First-principles data

We ran DD-RSH-CAM with spin-orbit coupling on Al4GaAs5 (I-4) and found that its calculated energy by which the lowest direct gap exceeds the band gap with the DD-RSH-CAM functional is 0.57 eV. We ran DD-RSH-CAM with spin-orbit coupling on SnAl2CdAs4 (I-4) and found that its calculated energy by which the lowest direct gap exceeds the band gap with the DD-RSH-CAM functional is 0.00 eV. We ran DD-RSH-CAM on Mg2Ti3O8 (P63mc) and found that its calculated energy by which the lowest direct gap exceeds the band gap with the DD-RSH-CAM functional is 0.15 eV. When Ca2Si (Fm-3m) is calculated with DD-RSH-CAM, the calculated energy by which the lowest direct gap exceeds the band gap with the DD-RSH-CAM functional is 0.04 eV.